1. excess boron atom in a-Ti35Si22N43, in one cell, at the highest saddle of the easiest endless path, with nearby atoms N 1.90, Si 1.96, Ti 2.03, Si 2.09, Ti 2.16, Ti 2.24 Å away: DFT (r2SCAN) (remark: a learned potential made the glass) B imaginary frequency, lowest of 3 modes, frozen-host approximation 27 cm-1, B local vibrational mode (LVM) frequency (middle of three, fixed host) 546 cm-1, vibration frequency of the stiffest of the three boron modes in a static host 820 cm-1